Computed values

crystal & symmetry & method & remark & result \\
\hline
orthorhombic Li$_{3}$Se$_{2}$Te$_{2}$V & Cmm2 & PBEsol & - & hole effective mass m$_{h}$* harmonically averaged over directions 1.016 m0; shear modulus (VRH average) 3.11 GPa; Young's modulus E in the Hill approximation 8.39 GPa; ν$_{H}$ 0.349; longitudinal sound speed in the polycrystalline material 2.021 km s⁻¹ \\
monoclinic CdMgSSe$_{2}$Zn & Cc & vdW-DF2 & - & hole effective mass m$_{h}$* harmonically averaged over directions 0.379 m0; alloy formation enthalpy from the Cmc21 parent compounds MgCd$_{2}$SSe$_{2}$ and MgZn$_{2}$SSe$_{2}$ 0.996 meV atom⁻¹ \\
MgCN2 & R-3m & LDA & - & hole effective mass m$_{h}$* harmonically averaged over directions 1.263 m0 \\
CsGaSe2 & C2 & PBEsol & - & hole effective mass m$_{h}$* harmonically averaged over directions 1.140 m0; shear modulus (VRH average) 4.57 GPa; Young's modulus E in the Hill approximation 12.15 GPa; ν$_{H}$ 0.331; longitudinal sound speed in the polycrystalline material 2.135 km s⁻¹ \\
monoclinic C$_{2}$HgN$_{2}$Te$_{2}$ & P2$_{1}$/c & BEEF-vdW & - & hole effective mass m$_{h}$* harmonically averaged over directions 1.135 m0 \\
monoclinic ordered InSe$_{0.75}$S$_{0.25}$ & Cm & BEEF-vdW & - & hole effective mass m$_{h}$* harmonically averaged over directions 0.290 m0 \\
trigonal GaHKP & P3m1 & LDA & - & hole effective mass m$_{h}$* harmonically averaged over directions 0.489 m0 \\
Mg3SeO2 & Cmc21 & mBJ & - & hole effective mass m$_{h}$* harmonically averaged over directions 2.309 m0 \\
orthorhombic AlAs$_{5}$BGa$_{3}$ & Imm2 & r2SCAN & - & hole effective mass m$_{h}$* harmonically averaged over directions 0.166 m0; shear modulus (VRH average) 53.03 GPa; Young's modulus E in the Hill approximation 130.7 GPa; ν$_{H}$ 0.233; Vickers hardness (empirical model) 8.008 GPa \\
BaLi2SiTe3Se & Cm & r2SCAN & - & hole effective mass m$_{h}$* harmonically averaged over directions 0.591 m0; shear modulus (VRH average) 15.17 GPa; Young's modulus E in the Hill approximation 38.78 GPa; ν$_{H}$ 0.278; longitudinal sound speed in the polycrystalline material 3.349 km s⁻¹ \\
monoclinic Cd$_{4}$SSe$_{2}$Te & Cm & PBEsol & - & hole effective mass m$_{h}$* harmonically averaged over directions 0.145 m0; shear modulus (VRH average) 15.47 GPa; Young's modulus E in the Hill approximation 42.13 GPa; highest Gamma-point phonon wavenumber of the calculated cell 264.7 1/cm; ν$_{H}$ 0.362; longitudinal sound speed in the polycrystalline material 3.582 km s⁻¹ \\
trigonal In$_{5}$N$_{6}$Sc & P31m & LDA & - & hole effective mass m$_{h}$* harmonically averaged over directions 0.361 m0 \\
orthorhombic Ag$_{2}$Cs$_{2}$S$_{4}$Zr & C222 & LDA & - & hole effective mass m$_{h}$* harmonically averaged over directions 0.874 m0 \\
monoclinic CaLaO$_{6}$TaZn & Cm & r2SCAN & doubtful & hole effective mass m$_{h}$* harmonically averaged over directions 0.729 m0 \\
monoclinic AuBa$_{4}$Cl$_{2}$CuO$_{4}$ & C2/m & revTPSS & doubtful & hole effective mass m$_{h}$* harmonically averaged over directions 8.833 m0 \\
triclinic Hf$_{2}$Nb$_{5}$S$_{12}$Ta & P1 & GFN1-xTB (tight binding) & doubtful & hole effective mass m$_{h}$* harmonically averaged over directions 5.215 m0 \\